Calculated properties

rVV10 run on PtSnHfSe6 (space group #8) finished: bulk modulus B0 = 36 GPa
HSE06 run on MnCoNiMg (space group F-43m) (remark: doubtful) finished: bulk modulus B0 = 66 GPa
N12 run on half-Heusler BiCoHf finished: bulk modulus B0 = 137 GPa
PBEsol run on ordered Mg2Sn0.5Ge0.5 (space group #123) finished: bulk modulus B0 = 48 GPa
vdW-DF3-opt2 run on Sc3GeO (space group #221) finished: bulk modulus B0 = 114 GPa
PBEsol run on HfTa2C2 (space group Immm) finished: bulk modulus B0 = 230 GPa
PBEsol run on SnHg2GeAs4 (space group #121) finished: bulk modulus B0 = 58 GPa
PET-MAD-S 1.6 (machine-learned potential) run on Al3BaSi (space group #107) finished: bulk modulus B0 = 60 GPa
rVV10 run on HfTiS3Se (space group #156) finished: bulk modulus B0 = 39 GPa
HSE06 run on MgSrBa2 (space group #216) finished: bulk modulus B0 = 12 GPa
HSE06 run on RhSrP (space group #187) finished: bulk modulus B0 = 92 GPa
PBEsol run on CaSiP2O8 (space group #12) finished: bulk modulus B0 = 95 GPa
PBEsol run on TaCaO3 (space group #127) finished: bulk modulus B0 = 182 GPa
GFN1-xTB (tight binding) run on InGa3P3Bi (space group #160) finished: bulk modulus B0 = 60 GPa
PET-OMAD-S (machine-learned potential) run on ordered In0.6Ga0.4Sb (space group #160) finished: bulk modulus B0 = 44 GPa
r2SCAN run on NiGeF6 (space group #148) finished: bulk modulus B0 = 42 GPa
PET-OMAD-S (machine-learned potential) run on Ir2SrAs2 (space group #139) finished: bulk modulus B0 = 84 GPa
HSE06 run on Ga2PtZr (space group #63) finished: bulk modulus B0 = 156 GPa
PET-OMat-S+D3(BJ) (machine-learned potential) run on ZnCdMg2Te4 (space group #115) finished: bulk modulus B0 = 39 GPa
MACE-MPA-0 (machine-learned potential) run on Zn2MgSr (space group #166) finished: bulk modulus B0 = 31 GPa
MACE-MPA-0 (machine-learned potential) run on W3Ti3Ge2Si (space group #189) finished: bulk modulus B0 = 203 GPa
HSE03 run on KHSe (space group #160) finished: bulk modulus B0 = 13 GPa
PBEsol run on V3WSi3Ge (space group #6) finished: bulk modulus B0 = 189 GPa
PBEsol run on Hf2SnTiO8 (space group Cmm2) finished: bulk modulus B0 = 215 GPa
PET-OMAD-S (machine-learned potential) run on GaW2Ta (space group #123) finished: bulk modulus B0 = 227 GPa
MACE-MPA-0 (machine-learned potential) run on RuSrP (space group #129) finished: bulk modulus B0 = 54 GPa
PET-OMAD-S (machine-learned potential) run on Ca4GeTe5 (space group #139) finished: bulk modulus B0 = 40 GPa
PET-OMat-S (machine-learned potential) run on Ti2Ba3S6 (space group #139) finished: bulk modulus B0 = 48 GPa
HSE06 run on Ag4Ta3Sc (space group #107) finished: bulk modulus B0 = 133 GPa
MACE-MPA-0 (machine-learned potential) run on OsMgO4 (space group #13) finished: bulk modulus B0 = 114 GPa
EAM (force field) run on NiPt3Fe2 (space group #12) finished: bulk modulus B0 = 211 GPa
PBEsol run on LiNa3Cs2As2 (space group #6) finished: bulk modulus B0 = 15 GPa